DFT results

1. monoclinic SrW2O6 [C2/m]: r²SCAN+U shifted to the HSE06 gap refractive index at long wavelengths 2.14, electronic permittivity 4.58, refractive index at 589 nm 2.53, birefringence at long wavelengths 0.392, birefringence at 589 nm 0.982, onset of direct absorption at 1 per μm 1.94 eV
2. rhombohedral ScPd4Zn3 [R-3m]: r²SCAN reflectance (450 nm) 48 %, reflectance (550 nm) 49 %, reflectance (633 nm) 56 %, reflectance (650 nm) 57 %